Calculated properties

r²SCAN predicts that monoclinic HgWO4 (mercury(II) tungstate) (space group C2/c) has a shear modulus G of 36 GPa and an E-modulus of 94 GPa.